triclinic C9H10AgClN6O4 (P-1, triclinic) was studied in r²SCAN+rVV10 shifted to the HSE06 gap, where its energy at which direct absorption first reaches 1 per micrometre equals 3.49 eV, its calculated offset of the absorption onset above the band gap equals 0.01 eV, its energy at which direct absorption first reaches 10 per micrometre equals 4.29 eV, its linear absorption coefficient (direct transitions, 589 nm) equals 0.00 per μm and its ideal solar cell efficiency η (thickness L = 0.5 μm, direct absorption) equals 0.6 %.
Within r²SCAN+U, monoclinic BaCaVF7 (P21/c, monoclinic) is found to have an electron DOS effective mass of 20 mₑ, a CB effective density of states at 300 K of 2.2e+21 cm^-3, a ΔE to next CB (same spin) of 0.00 eV, an energy of the opposite-spin conduction band minimum above the CBM of 1.24 eV, a hole density-of-states effective mass of 20 mₑ and an effective density of states in the valence band at 300 K of 2.3e+21 cm^-3.